rhombohedral VSiC₂ (112̄0) surface (R3m), 7.7-Å-thick slab by PBE → work function φ 4.30 eV
monoclinic gallium aluminum nitride GaAl₃N₄ (Cm), neutral Ga vacancy (V(Ga)), -2.25% biaxial epitaxial strain on (001), i.e. {10-11} of the hexagonal parent, 32-atom simulation cell by PBEsol (remark: doubtful: the moment doesn't fit the electron count, so bands are partly filled on this k-mesh) → total magnetic moment per cell 1.914 Bohr magnetons, maximum local spin moment 0.416 Bohr magnetons
Fe4Co (I4/mmm), (001) surface, 21.4 Å film by MEAM (force field) → surface energy γ 2.52 J/m2
MgHg3ZnTe5 (Imm2), (100) surface, 6.8 Å film by r²SCAN (remark: doubtful: it includes the strain energy of another functional's geometry) → surface energy γ 0.24 J/m2
orthorhombic silver aluminium telluride (Fdd2) by PBE → me* 0.10 m₀
tetragonal Pt₁₀Cd₂AsP (I4/mmm) by LDA (VWN) (remark: doubtful) → DOS near EF (about ±0.4 eV) 0.424 states/eV per atom
tetragonal cadmium zinc sulfide CdZn₂S₃ (I4̄m2), neutral S vacancy (V(S)) (next to 4 Zn), 30 atoms per supercell by HSE06 → calculated largest energy gap near the Fermi level 2.641 eV, calculated energy separation between the highest filled and lowest empty states 2.641 eV
rhombohedral cadmium zinc sulfide CdZnS₂ (R3m) by PBE+D3(BJ) → calculated lowest direct bandgap 1.500 eV